formula & system & functional & remark & result \\
\hline
glassy InGaZnO4 & O atom (bonded to 2 In and 1 Ga; 3.45 Å from the defect) at interstitial H (charge -1; as a hydroxyl; nearest metals In at 2.6 Å, Zn at 2.6 Å, Ga at 2.7 Å, In at 2.7 Å and In at 2.7 Å) & DFT (r2SCAN) & such values missed their lab check; a learned potential made the glass; metals trap two of the electrons, and in HSE06 such forms are almost never as stable as charge +1 & C_Q (e²qQ/h) of ¹⁷O 6.04 MHz; ηQ 0.46 \\
amorphous SiO2 with 4.1 OH per nm² & reaction O-H* + ZrCl4 → O-ZrCl3* + HCl, 1.45 nm² cell & HSE06-D3(BJ)//r2SCAN+rVV10 & r2SCAN+rVV10 missed its lab check on barriers; one patch of a glass that a learned potential made; the slab has a lower form & activation energy from the adsorbed state 0.64 eV; transition-state energy referenced to the reactants at infinite separation -0.72 eV \\
dissociation step cyclo[CH2CHCHCHCHCH]_ads → C6H6_ads + H_ads on the Ru(10-15) slab & - & rev-vdW-DF2 & - & transition-state C–H bond length for the bond being broken 1.42 Å; ν‡ (magnitude of the imaginary frequency, fixed slab) 601 cm^-1; net Bader charge of the adsorbate at the transition state -0.33 e; E_ZPE(TS) − E_ZPE(IS) -0.14 eV \\